Calculated properties

When the (022̄1) surface plane of rhombohedral Sm₂Rh₃Zn (R3̄m, rhombohedral) is calculated with r2SCAN, the work function φ is 3.53 eV.

When the (0 1 0) surface plane of monoclinic Ag₃Sn₂Te₄ (C2/c, monoclinic) is calculated with r2SCAN+rVV10, the work function φ is 4.81 eV.

We ran r2SCAN on Fe5(PO4)4 (P-1) and found that its bulk modulus K is 92 GPa.

When the (0 1 0) surface plane of monoclinic CuRhTe₄ (P2₁/c, monoclinic) is calculated with r2SCAN, the specific surface energy is 0.41 J/m2.

We ran r2SCAN on Gd2Si2O7 (P21/c) (remark: the magnetic order is undecided) and found that its maximum magnetic moment on an individual atom is 6.88 Bohr magnetons, its magnetization is 0.00 T and its energy of the lowest non-ferromagnetic order relative to the ferromagnetic state is -1 meV per magnetic atom.

We ran r2SCAN on the (2 1 1) surface plane of cubic Sc₂OsRh (Fm3̄m, cubic) and found that its work function φ is 3.62 eV.

When tetragonal Pt₃CuZn₄ (I4/mmm, tetragonal) is calculated with r2SCAN, the bulk modulus K is 179 GPa.

We ran r2SCAN on triclinic La₁₇FeSn₆O₃₆ (P1, triclinic) and found that its average volume per atom is 17.2 Å^3/atom.

When MnAl6 (Cmcm) is calculated with r2SCAN, the modulus of rigidity (G) is 69 GPa and the Young's modulus E is 165 GPa.

We ran r2SCAN on monoclinic Pd₅B (C2/m, monoclinic) and found that its bulk modulus K is 173 GPa.

When the (2 1 2) surface plane of tetragonal ZrAuAl₂ (P4/mmm, tetragonal) is calculated with r2SCAN, the specific surface energy is 1.76 J/m2.

We ran HSEsol on triclinic BiCu₈In₄Al₄Te₁₅ (P1, triclinic) and found that its formation enthalpy is -0.39 eV/atom.

When tetragonal V₄Ni₅ (I4/mmm, tetragonal) is calculated with r2SCAN, the bulk modulus K is 199 GPa.

We ran r2SCAN on the (1 0 0) surface plane of cubic Hf₄N (Pm3̄m, cubic) and found that its ΔE_F* (r2SCAN) is -2.719 eV.

When rhombohedral Cd₅Te₄S (R3m, rhombohedral) is calculated with the study of doping limits (r2SCAN+rVV10, against HSE06's band edges), the EC − EF at the n-type doping limit is -0.58 eV, the p-type doping limit relative to the valence band maximum is -0.24 eV and the lower of the n-type and p-type doping limits is -0.58 eV.

When RbGd2CuSe4 (Cmcm) is calculated with r2SCAN+rVV10, the maximum magnetic moment on an individual atom is 6.97 Bohr magnetons, the magnetization is 0.00 T and the energy of the lowest non-ferromagnetic order relative to the ferromagnetic state is -5 meV per magnetic atom.

We ran HSE06 on luzonite-type Ga₃AlAs₄ and found that its calculated Eg^dir is 1.61 eV, its calculated E_gap with SO coupling is 1.50 eV, its volumetric mass density is 4.85 g cm⁻³ and its decomposition energy ΔEd (compound minus competing phases) is 3 meV/atom. In experiments on Ga0.75Al0.25As (alloy, F-43m), the band gap is 1.81 eV (film, 300 K, direct, reflectivity).

We ran r2SCAN+rVV10 on Sn3GeTe4 (Pm-3m) and found that its bulk modulus K is 48 GPa.

We ran HSE06 with spin-orbit coupling where it matters, over all directions on double perovskite Sr₂ZnUO₆ (remark: or more) and found that its CBM effective mass is 50.00 m0.

We ran HSE06 on perovskite SrTaO₂N (I4/mcm, tetragonal) and found that its calculated band gap is 2.04 eV. Experiment gives SrTaO2N (I4/mcm) an optical gap of 2.1 eV (powder, diffuse reflectance onset).

When tetragonal YCo₂B₂ (I4/mmm, tetragonal) is calculated with r2SCAN, the calculated band gap is 0.00 eV.

When the (0 2 1) surface plane of edgarbaileyite (Hg₆Si₂O₇) is calculated with r2SCAN+rVV10, the specific surface energy is 0.61 J/m2.

We ran r2SCAN+rVV10 on monoclinic C₆O₃N₆ (P2₁/c, monoclinic) and found that its modulus of rigidity (G) is 5 GPa and its Young's modulus E is 12 GPa.

When monoclinic Be₂Sn₂As₃P (C2, monoclinic) is calculated with r2SCAN+rVV10, the volumetric mass density is 4.95 g cm⁻³, the decomposition energy ΔEd (compound minus competing phases) is 2 meV/atom and the energy of cohesion is 3.68 eV/atom.